Crystal	Space group	Case	Theory	Remark	Copper-63 quadrupolar coupling constant [MHz]
zinc-blende GaP	-	copper dopant on a gallium site (Cu(Ga)), charge -1, spin 1/2, about C1 symmetry, nucleus: Cu with 4 P at 2.29 to 2.30 Å, part of the defect and with the most spin	DD-PBE0 on HSE06 geometries	not checked against measurements; rough, as it's sensitive to the k-mesh	-45.6
α-quartz SiO2	P3221	gallium dopant on a silicon site adjacent to copper in an interstitial position (Ga(Si)–Cu(i)), charge +1, spin 1/2, about C1 symmetry, nucleus: Cu with 4 O at 1.85 to 2.37 Å, part of the defect and with the most spin	r2SCAN on HSE06 geometries	not checked against measurements	61.3
periclase (MgO)	-	copper dopant on a magnesium site (Cu(Mg)), charge 0, spin 1/2, about D4h symmetry, nucleus: Cu with 6 O at 2.03 to 2.16 Å, part of the defect and with the most spin	r2SCAN on HSE06 geometries	not checked against measurements	-131
m-HfO2	-	nitrogen dopant on an oxygen site adjacent to copper in an interstitial position (N(O)–Cu(i)), charge +1, spin 1/2, on the O site with 3 Hf at a mean 2.08 Å, about C1 symmetry, nucleus: Cu with 1 N at 1.90 Å, 3 O at 1.94 to 1.95 Å and 2 Hf at 2.52 to 2.54 Å, part of the defect and with the most spin	r2SCAN on HSE06 geometries	not checked against measurements	-4.83